{"formula": "TiInZnF6", "sg": "C2/c", "xc": "r2SCAN+U", "cell volume per atom [A^3/atom]": 17}
{"formula": "Nb4PtCo2Se12", "sg": "C2/m", "xc": "r2SCAN+rVV10", "DOS(EF) [per eV per atom]": 0.15}
{"formula": "Sc2Ag3YS6", "sg": "C2/m", "xc": "r2SCAN", "bandgap pressure coefficient αP [meV/GPa]": -151, "calculated change in band gap per unit volumetric strain [eV]": 4.29, "K [GPa]": 28.4}
{"formula": "tetraborane(10)", "sg": "P21/c", "xc": "r2SCAN+rVV10", "avg. Bader vol. (B) [Å^3]": 4.2, "avg. Bader vol. (H) [Å^3]": 9.7}
{"formula": "HfRb2SeS2", "sg": "Cmcm", "xc": "r2SCAN+rVV10", "shortest Hf–Se distance [Å]": 2.47, "shortest Hf–S distance [Å]": 2.50, "shortest Rb–S distance [Å]": 3.33}
{"formula": "SrAu2GeSe4", "sg": "I222", "xc": "r2SCAN+rVV10", "bandgap pressure coefficient αP [meV/GPa]": -208, "calculated change in band gap per unit volumetric strain [eV]": 6.46, "calculated aV (lowest direct gap) [eV]": 6.46, "K [GPa]": 31.0}
{"formula": "Sn2EuI6", "sg": "R-3m", "xc": "r2SCAN+rVV10", "electron eff. mass (ab plane) [m₀]": 0.28, "electron effective mass me* along the c direction [m₀]": 8.2}
{"formula": "Rb2GeAs2Se6", "sg": "P-3", "xc": "r2SCAN+rVV10", "effective mass of holes in the a–b plane [m₀]": 0.68, "effective mass of holes in the c direction [m₀]": 29}